According to r²SCAN, Ba2AgO3Br (Cmcm) has a net magnetic moment μ of 0.00 μ_B/atom.

At the r²SCAN level, EuF6H2Sr (No. 99) shows a calculated smallest direct band-gap energy Eg,dir of 0.59 eV.

According to r2SCAN+U+rVV10, orthorhombic bismuth manganite has a net magnetic moment μ of 0.80 μ_B/atom. Experiment gives BiMnO3 (monoclinic perovskite, C2/c) a saturation moment per atom of 0.72 μB.

At the r2SCAN+rVV10 level, Ba3Cd2O3Se2 (No. 160) shows a proportion of oxygen p states at the valence band edge of 70 %.